DFT results

r2SCAN+rVV10 predicts that Hf₂SnPtS₈ (P3m1, no. 156) has a volume of 22 Å³/atom. r2SCAN predicts that ScMo₅ (C2/m, no. 12) (under an applied pressure of 3 GPa) has a volume of 16 Å³/atom. PBEsol gives CoInSn4 (P4/mmm) a volume of 24 Å³/atom. PBEsol predicts that Y₃Mg (Pm-3m, no. 221) has a volume of 29 Å³/atom.